Computed values

r2SCAN+rVV10 predicts that IrLa5Se4 (space group No. 139) has an average volume of lanthanum atoms by Bader partitioning of 23.0 Å3, an average volume of iridium atoms by Bader partitioning of 33.6 Å3 and an average volume of selenium atoms by Bader partitioning of 32.7 Å3.